Simulation summary

Calculations on TlFeF₄ in P4/mbm, no. 127 with r²SCAN+U+rVV10 yield an energy of formation of -2.43 eV per atom. With r²SCAN, we obtain for BaLaTiMoO₆ in C2/m, no. 12 an energy of formation of -3.13 eV per atom. With r²SCAN+rVV10, we obtain for La(OH)₃·5H₂O in P1, no. 1 a calculated least direct gap of 5.13 eV. With PBE, we obtain for HfTiMo in Cmcm, no. 63 a calculated band gap of 0.00 eV. When FeAl3 (C2/m) is measured, the formation enthalpy is -105 kJ/mol (298 K). Calculations on FeAl3 in P63/mmc with r²SCAN yield an energy of formation of -0.20 eV per atom. With PBE, we obtain for BaCrTeSe in P21/m a calculated least direct gap of 0.90 eV. Calculations on InBF4 in F-43m with r²SCAN yield a net moment of 0.00 μB per atom. Experimentally, RbCl (NaCl type, Fm-3m) has a band gap of 8.2 eV. With r²SCAN+U+rVV10, we obtain for CsCl-type rubidium chloride a calculated least direct gap of 5.95 eV. With PBEsol, Reuss's bound at 300 K, we obtain for CsLuZn₃Te₅ in R3m, no. 160 a Reuss bulk modulus at 300 K by PBEsol of 37.9 GPa. With r²SCAN+rVV10, we obtain for hollandite-type RbRu₄O₈ a net moment of 0.00 μB per atom. Calculations on cesium zinc borate fluoride in R32, no. 155 with HSE06 yield a calculated band gap of 5.59 eV. With a learned potential, on a structure that the potential relaxed and DFT didn't, we obtain for FeTcO₃ in R3c, no. 161 a volume by a learned potential, on a structure that it relaxed and DFT didn't of 10.54 Å³ per atom, a formation energy by a learned potential, on a structure that it relaxed and DFT didn't of -1.460 eV per atom and an energy above rivals by a learned potential, on a structure that it relaxed and DFT didn't of 111 meV per atom. With PBE, we obtain for Yb₇Au₃ in P6₃mc, no. 186 an energy of formation of -0.59 eV per atom. Calculations on SrEuF₄ in P4/mmm, no. 123 with r²SCAN yield a calculated band gap of 0.27 eV. Calculations on Cs₂PdPb₄ in I4/mcm, no. 140 with r²SCAN+rVV10 yield a largest atomic moment of 0.02 μB, a magnetisation of 0.01 T, a size of the spin polarisation at Fermi level of 33 % and a lead of parallel spins over the best other order of 4 meV per magnetic atom. Calculations on CaLu₂HfO₆ in Pmn2₁, no. 31 (without spin polarization) with r²SCAN yield a density of 9.32 g/cm³ and a cohesive energy of 7.00 eV/atom.